Calculated properties

* Sr₃MgFe₂O₉ [P3̄m1], -4.5% (0001) biaxial strain, out-of-plane dimension fixed: vdW-DF-C09 computed VBM–CBM gap 0.48 eV
* Ag₂CuAl₂ [I4/mmm], constrained to the Ag₂CuIn₂ lattice: HSE06 computed VBM–CBM gap 0.00 eV
* MgSbF₅ [P1̄], constrained to the MgAuF₅ lattice: HSE06 computed VBM–CBM gap 3.11 eV
* NbRu2Al [P4/mmm], -0.5% biaxial strain in the (100) plane: AM05 computed VBM–CBM gap 0.00 eV